First-principles data

LiNbO3-type ZnTiO3 (R3c) by DFT-r2SCAN -> highest piezoelectric coupling k² for thickness-longitudinal vibration 11.0 %, largest d33 over all crystal orientations 20.0 pC/N, maximum longitudinal piezoelectric stress coefficient 3.13 C/m², maximum e31,f 3.00 C/m², g33,max 53.3 mV m/N, maximum piezoelectric energy-harvesting FOM (e31,f)²/(ε_0ε_r) 24.0 GPa
K₄Ta₄Si₃O₁₈ (P4̄3m) by DFT-r2SCAN -> highest piezoelectric coupling k² for thickness-longitudinal vibration 2.4 %, largest d33 over all crystal orientations 5.7 pC/N, maximum longitudinal piezoelectric stress coefficient 1.00 C/m², maximum e31,f 0.90 C/m², g33,max 35.7 mV m/N, maximum piezoelectric energy-harvesting FOM (e31,f)²/(ε_0ε_r) 5.2 GPa
LiH2PO4 (Pna21) by DFT-r2SCAN -> highest piezoelectric coupling k² for thickness-longitudinal vibration 2.5 %, largest d33 over all crystal orientations 4.3 pC/N, maximum longitudinal piezoelectric stress coefficient 0.27 C/m², maximum e31,f 0.09 C/m², g33,max 95.0 mV m/N, maximum piezoelectric energy-harvesting FOM (e31,f)²/(ε_0ε_r) 0.2 GPa
disodium hydrogen phosphate (Pmn2₁) by DFT-r2SCAN -> highest piezoelectric coupling k² for thickness-longitudinal vibration 15.3 %, largest d33 over all crystal orientations 10.8 pC/N, maximum longitudinal piezoelectric stress coefficient 0.90 C/m², maximum e31,f 0.36 C/m², g33,max 192.8 mV m/N, maximum piezoelectric energy-harvesting FOM (e31,f)²/(ε_0ε_r) 3.3 GPa
KBaCoH₆ (F4̄3m) by DFT-r2SCAN -> highest piezoelectric coupling k² for thickness-longitudinal vibration 0.2 %, largest d33 over all crystal orientations 2.6 pC/N, maximum longitudinal piezoelectric stress coefficient 0.09 C/m², g33,max 39.0 mV m/N, hydrostatic piezoelectric coefficient dh 0.0 pC/N, largest shear piezoelectric strain constant 4.5 pC/N
Na3AsS4 (P-421c) by DFT-r2SCAN -> highest piezoelectric coupling k² for thickness-longitudinal vibration 6.2 %, maximum longitudinal piezoelectric stress coefficient 0.46 C/m², maximum e31,f 0.70 C/m², hydrostatic piezoelectric coefficient dh 0.0 pC/N
RbNaSiO₃ (Pc) by DFT-r2SCAN -> highest piezoelectric coupling k² for thickness-longitudinal vibration 2.9 %, largest d33 over all crystal orientations 16.0 pC/N, maximum longitudinal piezoelectric stress coefficient 0.45 C/m², maximum e31,f 0.72 C/m², g33,max 224.2 mV m/N, maximum piezoelectric energy-harvesting FOM (e31,f)²/(ε_0ε_r) 7.5 GPa
LiDyTi2O6 (R3) by DFT-r2SCAN -> highest piezoelectric coupling k² for thickness-longitudinal vibration 33.6 %, largest d33 over all crystal orientations 75.5 pC/N, maximum longitudinal piezoelectric stress coefficient 5.43 C/m², maximum e31,f 6.99 C/m², g33,max 94.0 mV m/N, maximum piezoelectric energy-harvesting FOM (e31,f)²/(ε_0ε_r) 61.0 GPa
gallium nitride by r²SCAN+rVV10 -> highest piezoelectric coupling k² for thickness-longitudinal vibration 1.7 %, largest d33 over all crystal orientations 2.7 pC/N, maximum longitudinal piezoelectric stress coefficient 0.81 C/m², g33,max 28.1 mV m/N, hydrostatic piezoelectric coefficient dh 0.1 pC/N, largest shear piezoelectric strain constant 3.9 pC/N
Ba₂NdAlO₅ (P2₁) by DFT-r2SCAN -> highest piezoelectric coupling k² for thickness-longitudinal vibration 3.0 %, largest d33 over all crystal orientations 10.4 pC/N, maximum longitudinal piezoelectric stress coefficient 0.91 C/m², maximum e31,f 1.19 C/m², g33,max 54.1 mV m/N, maximum piezoelectric energy-harvesting FOM (e31,f)²/(ε_0ε_r) 5.2 GPa
Ba₃Ga₃Si₂AsO₁₄ (P321) by DFT-r2SCAN -> highest piezoelectric coupling k² for thickness-longitudinal vibration 1.4 %, largest d33 over all crystal orientations 5.3 pC/N, maximum longitudinal piezoelectric stress coefficient 0.47 C/m², maximum e31,f 0.69 C/m², g33,max 56.6 mV m/N, maximum piezoelectric energy-harvesting FOM (e31,f)²/(ε_0ε_r) 5.4 GPa
CdHSI (Pmn21) by DFT-r2SCAN -> highest piezoelectric coupling k² for thickness-longitudinal vibration 31.3 %, largest d33 over all crystal orientations 59.1 pC/N, maximum longitudinal piezoelectric stress coefficient 1.34 C/m², maximum e31,f 0.91 C/m², g33,max 293.9 mV m/N, maximum piezoelectric energy-harvesting FOM (e31,f)²/(ε_0ε_r) 5.3 GPa
LiSbO3 (R3c) by DFT-r2SCAN -> highest piezoelectric coupling k² for thickness-longitudinal vibration 0.5 %, largest d33 over all crystal orientations 1.4 pC/N, maximum longitudinal piezoelectric stress coefficient 0.45 C/m², maximum e31,f 0.62 C/m², g33,max 12.8 mV m/N, maximum piezoelectric energy-harvesting FOM (e31,f)²/(ε_0ε_r) 2.6 GPa
YAgTe₂ (P4̄2₁m) by r²SCAN+rVV10 -> highest piezoelectric coupling k² for thickness-longitudinal vibration 0.6 %, largest d33 over all crystal orientations 4.0 pC/N, maximum longitudinal piezoelectric stress coefficient 0.28 C/m², g33,max 25.5 mV m/N, hydrostatic piezoelectric coefficient dh 0.0 pC/N, largest shear piezoelectric strain constant 14.3 pC/N
LiTbCr2O8 (P-4n2) by DFT-r2SCAN -> highest piezoelectric coupling k² for thickness-longitudinal vibration 0.0 %, largest d33 over all crystal orientations 0.1 pC/N, maximum longitudinal piezoelectric stress coefficient 0.01 C/m², maximum e31,f 0.06 C/m², g33,max 1.2 mV m/N, maximum piezoelectric energy-harvesting FOM (e31,f)²/(ε_0ε_r) 0.0 GPa
RbNbB2O6 (Pmn21) by DFT-r2SCAN -> highest piezoelectric coupling k² for thickness-longitudinal vibration 0.7 %, largest d33 over all crystal orientations 2.0 pC/N, maximum longitudinal piezoelectric stress coefficient 0.30 C/m², maximum e31,f 0.58 C/m², g33,max 21.0 mV m/N, maximum piezoelectric energy-harvesting FOM (e31,f)²/(ε_0ε_r) 3.6 GPa